Calculated properties

Q: What does PW91 give for nickel monosilicide (P6_3/mmc) (started as wurtzite) (remark: doubtful: it includes the strain energy of another functional's geometry)?
A: The ΔE relative to P213 is 339.3 meV per atom.

Q: What does non-SCC DFTB (tight binding) give for fluorite-type SiO2 (Fm-3m)?
A: The ΔE relative to P213 is 1587 meV per atom.